Calculated properties

At the PBE hop and exchange barriers with kinetic Monte Carlo level, Pd on Pd(100), at 445 K and 0.5 ML/s shows an atoms swapped into the seed of 0.0 %.
At the PBE hop and exchange barriers with kinetic Monte Carlo level, the Rh epilayer grown at 0.02 monolayers/s on a (100)-oriented Rh substrate at 500 K shows an atoms swapped into the seed of 0.0 %.